{"compound": "amorphous In-Ga-Zn oxide (In:Ga:Zn = 2:1:1)", "system": "Zn atom (bonded to 4 O; 3.74 Å from the defect) at an O vacancy holding one H (charge -1; as H on metal; the missing O was bonded to 1 Ga and 2 Zn; nearest metals Zn at 1.6 Å, Ga at 1.6 Å, Zn at 2.2 Å, Zn at 2.6 Å and In at 3.3 Å)", "method": "LAK on r2SCAN geometries", "remark": "such values missed their lab check; a learned potential made the glass; the structure isn't a minimum in HSE06; it may ionize in a larger cell; metals trap two of the electrons, and in HSE06 such forms are almost never as stable as charge +1", "quadrupole coupling C_Q of ⁶⁷Zn [MHz]": 21.6}
{"compound": "amorphous In-Ga-Zn oxide (In:Ga:Zn = 2:1:3)", "system": "Zn atom (bonded to 3 O at 1.85 to 2.09 Å), defect-free, quenched sample 1", "method": "r2SCAN with semicore states", "remark": "such values missed their lab check; a learned potential made the glass; the sign means little, as η is near 1", "quadrupole coupling C_Q of ⁶⁷Zn [MHz]": 47.7}